Calculated properties

* clean Cu(100), C atom (bonded to 2 H and 2 C; one of 2 alike) of intact adsorbed Ru(EtCp)2, coverage 0.99 per nm²: RPBE ΔSCF on r2SCAN+rVV10 geometries (remark: its lab check passed, but had no case like this; partly dissociated, with a bond stretched by over 18%) C 1s binding energy (referenced to the Fermi level, calibrated to one measured line) 285.12 eV
* SiO2(101) (α-cristobalite, single SiOH: 4.9 nm⁻²), C atom (in C2H5Cl3W; bonded to 2 H, C and W) of the adsorbed product of the step O-WCl4* + BEt3 → O-WEtCl3* + BEt2Cl (earlier: WCl5 binds at O-H and loses Cl as HCl), coverage 0.61 per nm²: HSE06 ΔSCF on r2SCAN+rVV10 geometries (remark: its lab check passed, but had no case like this; the product may have lower forms) C 1s BE (vs. E_vac of the adsorbate-free surface, one-point calibration to experiment) 289.90 eV
* bare Ge(100), with buckled dimers (p(2×2)), C atom (bonded to H, N and 2 C; one of 2 alike) of intact adsorbed SiH3(NiPr2), coverage 0.78 per nm²: HSE06 ΔSCF on r2SCAN+rVV10 geometries (remark: its lab check passed, but had no case like this) C 1s BE (vs. E_vac of the adsorbate-free surface, one-point calibration to experiment) 291.02 eV
* hydroxylated α-Al2O3 (0001) facet with bridge-bonded OH at a surface concentration of 15.3/nm², C atom (in C5H5Ni; bonded to H, 2 C and Ni; one of 5 alike) of the adsorbed product of the step O-H* + NiCp2 → O-Ni(C5H5)* + CpH, coverage 0.73 per nm²: HSE06 ΔSCF on r2SCAN+rVV10 geometries (remark: its lab check passed, but had no case like this; the product may have lower forms) C 1s BE (vs. E_vac of the adsorbate-free surface, one-point calibration to experiment) 288.64 eV
* TiN(111) with a complete NH monolayer at the would-be N positions, C atom (bonded to 3 F and C; C-F 1.35 to 1.36 Å, C-C 1.49 Å) of intact adsorbed hexafluoroacetylacetone (enol), coverage 1.08 per nm²: PBEsol ΔSCF on r2SCAN+rVV10 geometries (remark: its lab check passed, but had no case like this; an idealized termination; a bond of the surface opens) C 1s binding energy (referenced to the Fermi level, calibrated to one measured line) 291.76 eV
* clean Mo(110), C atom (in C14H20HfO; bonded to H and 2 C, and to 2 Mo of the surface; one of 3 alike) of reacted Hf(MeCp)2Me(OMe) (rearranged), coverage 0.65 per nm²: PBEsol ΔSCF on r2SCAN+rVV10 geometries (remark: its lab check passed, but had no case like this; other products may be lower) C 1s binding energy (referenced to the Fermi level, calibrated to one measured line) 284.27 eV
* Si0.5Ge0.5(100)-(2×1), with one Cl on each dimer atom, C atom (in C4H10Ga; bonded to 2 H, C and Ga; one of 2 alike) of reacted GaEt3 (split into C4H10ClGa (with Cl from the slab, on Cl) and C2H5 (on Ge)), coverage 0.82 per nm²: r2SCAN ΔSCF on r2SCAN+rVV10 geometries (remark: its lab check passed, but had no case like this; one random arrangement of the alloy; other products may be lower) C 1s BE (vs. E_vac of the adsorbate-free surface, one-point calibration to experiment) 289.13 eV
* bare GaN(10-10) surface, C atom (bonded to O and 2 C, and to N of the surface) of intact adsorbed acetylacetone (enol), coverage 1.01 per nm²: r2SCAN ΔSCF on r2SCAN+rVV10 geometries (remark: its lab check passed, but had no case like this; at best metastable, as a reacted form is lower) C 1s BE (vs. E_vac of the adsorbate-free surface, one-point calibration to experiment) 292.23 eV
* hydroxylated monoclinic HfO2(-111), with 2.3 terminal OH and 2.3 bridging OH per nm², C atom (in C10H24N3W; bonded to N and 3 C; C-N 1.44 Å, C-C 1.53 to 1.54 Å) of the adsorbed product of the step O-H* + W(NtBu)2(NMe2)2 → O-W(NtBu)2(NMe2)* + HNMe2, coverage 0.76 per nm²: PBEsol ΔSCF on r2SCAN+rVV10 geometries (remark: its lab check passed, but had no case like this; the product may have lower forms) C 1s BE (vs. E_vac of the adsorbate-free surface, one-point calibration to experiment) 291.27 eV
* clean monoclinic ZrO2(-111) slab, C atom (in CH3S; bonded to 3 H and S) of reacted MeSH (split into CH3S (on Zr) and H (on O)), coverage 0.75 per nm²: PBEsol ΔSCF on r2SCAN+rVV10 geometries (remark: its lab check passed, but had no case like this; other products may be lower) C 1s BE (vs. E_vac of the adsorbate-free surface, one-point calibration to experiment) 290.04 eV
* bare Ir(111), C atom (bonded to 3 H and C; one of 4 alike) of intact adsorbed Hf(NEtMe)4, coverage 0.63 per nm²: r2SCAN ΔSCF on r2SCAN+rVV10 geometries (remark: its lab check passed, but had no case like this; the hole is probably overscreened in this small cell; a charge-transfer final state, so the main line may lie higher) C 1s binding energy (referenced to the Fermi level, calibrated to one measured line) 284.99 eV
* hydroxylated w-ZnO(0001) with a bridging OH coverage of 5.6 nm⁻², C atom (in C6H15InN; bonded to 2 H, C and In) of the adsorbed product of the step O-H* + InMe2(dmp) → O-InMe(dmp)* + CH4 (dmp = 3-dimethylaminopropyl), coverage 0.92 per nm²: r2SCAN ΔSCF on r2SCAN+rVV10 geometries (remark: its lab check passed, but had no case like this; the slab has an unscreened polarization field; the slab's own field lowers the top's lines by roughly 0.2 eV against the substrate's; the product may have lower forms) C 1s BE (vs. E_vac of the adsorbate-free surface, one-point calibration to experiment) 287.19 eV
* hydroxylated anatase TiO2 (001) facet with 4.7 singly coordinated OH groups per nm², C atom (bonded to 2 H and 2 C; one of 2 alike) of intact adsorbed trimethyl(pyrrolidino)silane, coverage 0.78 per nm²: r2SCAN ΔSCF on r2SCAN+rVV10 geometries (remark: its lab check passed, but had no case like this; the real surface's full reconstruction is left out; at best metastable, as a reacted form is lower) C 1s BE (vs. E_vac of the adsorbate-free surface, one-point calibration to experiment) 290.05 eV
* pristine (0001) facet of β-phase Si3N4, C atom (bonded to H and C, and to Si of the surface) of intact adsorbed dicobalt hexacarbonyl tert-butylacetylene, coverage 0.67 per nm²: PBEsol ΔSCF on r2SCAN+rVV10 geometries (remark: its lab check passed, but had no case like this; the surface is metastable, as it has a lower form; partly dissociated, with a bond stretched by over 18%; at best metastable, as a reacted form is lower; a bond of the surface opens) C 1s BE (vs. E_vac of the adsorbate-free surface, one-point calibration to experiment) 288.03 eV
* Si(100)-(2×1) with the dangling bond of every dimer atom saturated by one Cl, C atom (in C4H11O3P; bonded to 3 H and C) of reacted BuPO3H2 (bonded to the surface, from which Cl came loose), coverage 0.42 per nm²: PBEsol ΔSCF on r2SCAN+rVV10 geometries (remark: its lab check passed, but had no case like this; other products may be lower) C 1s BE (vs. E_vac of the adsorbate-free surface, one-point calibration to experiment) 290.19 eV
* clean Al(111), C atom (in C12H10Co2O6; bonded to C, O and Co, and to Al of the surface; one of 2 alike) of reacted dicobalt hexacarbonyl tert-butylacetylene (rearranged), coverage 0.91 per nm²: RPBE ΔSCF on r2SCAN+rVV10 geometries (remark: its lab check passed, but had no case like this; other products may be lower) C 1s binding energy (referenced to the Fermi level, calibrated to one measured line) 284.93 eV
* O(2×1)/W(110) with threefold-hollow adsorption at θ_O = 0.5, C atom (in C2H5Zn; bonded to 2 H, C and Zn) of the adsorbed product of the step ZnEt2 → ZnEt* + Et*, coverage 0.88 per nm²: PBEsol ΔSCF on r2SCAN+rVV10 geometries (remark: its lab check passed, but had no case like this; the product may have lower forms) C 1s binding energy (referenced to the Fermi level, calibrated to one measured line) 283.33 eV
* OH-terminated amorphous InGaZnO4 (6.9 OH nm⁻²), C atom (in C6H14O2Ti; bonded to 3 H and C; one of 4 alike) of the adsorbed product of the step O-H* + O-Ti(OiPr)3* → (O)2Ti(OiPr)2* + iPrOH (earlier: Ti(OiPr)4 binds at O-H and loses OiPr as iPrOH), coverage 0.86 per nm²: r2SCAN ΔSCF on r2SCAN+rVV10 geometries (remark: its lab check passed, but had no case like this; one small patch, and a learned potential made the glass; the surface is metastable, as it has a lower form; the product may have lower forms) C 1s BE (vs. E_vac of the adsorbate-free surface, one-point calibration to experiment) 289.73 eV
* (010)-oriented β-Ga2O3 with a hydroxylated surface (terminal OH: 5.8 × 10¹⁴ cm⁻², bridging OH: 5.8 × 10¹⁴ cm⁻²), C atom (in CH3O3S; bonded to 3 H and S) of the adsorbed product of the step OH* + MeSO3H → O3SMe* + H2O, coverage 0.73 per nm²: HSE06 ΔSCF on r2SCAN+rVV10 geometries (remark: its lab check passed, but had no case like this; the product may have lower forms) C 1s BE (vs. E_vac of the adsorbate-free surface, one-point calibration to experiment) 290.78 eV
* Ru(0001), with a full layer of H in fcc hollows, C atom (in a molecule with no bond to the surface; bonded to 3 H and O; 3.7 Å above the adsorbate-free surface's top heavy atom; one of 3 alike) of intact adsorbed Hf(OMe)4, coverage 0.99 per nm²: PBEsol ΔSCF on r2SCAN+rVV10 geometries (remark: its lab check passed, but had no case like this; the hole is probably overscreened in this small cell) C 1s binding energy (referenced to the Fermi level, calibrated to one measured line) 285.87 eV
* bare AlN(10-10) surface, C atom (in C2H8NSi; bonded to 3 H and N; one of 2 alike) of reacted SiH3(NMe2) (split into C2H8NSi (on Al and N) and H (on Al)), coverage 1.08 per nm²: HSE06 ΔSCF on r2SCAN+rVV10 geometries (remark: its lab check passed, but had no case like this; other products may be lower) C 1s BE (vs. E_vac of the adsorbate-free surface, one-point calibration to experiment) 291.28 eV
* unpassivated diamond (100) 2×1 with symmetric dimers, surface C atom (bonded to 3 C, and to C of the adsorbate; 0.1 Å above the adsorbate-free surface's top heavy atom) beside reacted Hf(NMe2)4 (split into C8H23HfN4 (on C) and H (on C)), coverage 0.99 per nm²: HSE06 ΔSCF on r2SCAN+rVV10 geometries (remark: its lab check passed, but had no case like this; other products may be lower) C 1s BE (vs. E_vac of the adsorbate-free surface, one-point calibration to experiment) 290.83 eV, binding energy offset of the carbon 1s photoemission peak from the substrate's own peak -0.17 eV
* bare GaAs(110) surface, C atom (in C2H6Al; bonded to 3 H and Al; C-Al 1.97 Å) of the adsorbed product of the step AlMe3 → AlMe2* + Me*, coverage 0.74 per nm²: PBEsol ΔSCF on r2SCAN+rVV10 geometries (remark: its lab check passed, but had no case like this; the product may have lower forms) C 1s BE (vs. E_vac of the adsorbate-free surface, one-point calibration to experiment) 288.38 eV